| compound | space group | system | theory | result |
|---|---|---|---|---|
| tetragonal Y<sub>5</sub>RuPd<sub>4</sub> intermetallic | P4/mmm | - | r²SCAN | reflectance (λ = 450 nm) 39 %; reflectance (λ = 550 nm) 49 %; reflectance (λ = 633 nm) 58 %; reflectance (λ = 650 nm) 60 % |
| monoclinic La<sub>6</sub>Pt<sub>2</sub>In intermetallic | C2/m | - | r²SCAN | L* 82; CIELAB a* -2; b* value 5; chroma C* 6 |
| monoclinic Na<sub>2</sub>MoS<sub>4</sub> (sodium molybdenum sulfide) | P2<sub>1</sub>/m | - | r2SCAN+rVV10 | CBM effective mass 0.91 m_e |
| Ti3TaIn2 | P4/mmm | - | r²SCAN | average atomic basin volume of titanium from Bader analysis 13.0 Å3; average atomic basin volume of tantalum from Bader analysis 22.7 Å3; average atomic basin volume of indium from Bader analysis 25.0 Å3 |
| monoclinic Rb<sub>3</sub>YU<sub>2</sub>Se<sub>6</sub> (rubidium yttrium uranium selenide) | C2/m | - | r2SCAN+rVV10 | energy separation to the next valence band of the same spin 0.00 eV |
| tetragonal Tb<sub>5</sub>Au<sub>2</sub>Bi intermetallic | I4/mcm | - | r²SCAN | width of the photon-energy range with hyperbolic dispersion 0.00 eV; average interband contribution to Im(ε) in the 800–2500 nm range 35 |
| Fr4CuSb2Cl12 | C2/m | 121Sb Mössbauer spectrum | r2SCAN+rVV10 | δ(Sb) relative to InSb -7.91 mm/s; Sb Mössbauer quadrupole coupling constant e²qQ 3.15 mm/s; main component V<sub>zz</sub> of the EFG tensor at Sb -7.19 ×10²¹ V/m²; η<sub>Q</sub>(Sb) 0.38 |
| hexagonal B3 H18 Li1 Mg1 N2 | P6<sub>3</sub>/m | - | r2SCAN shifted to the HSE06 gap | RI (long-wavelength limit) 1.55; high-frequency dielectric constant 2.40; refractive index at 589 nm 1.57; Δn (long-wavelength limit) 0.021; Δn(589 nm) 0.022; Abbe number 53 |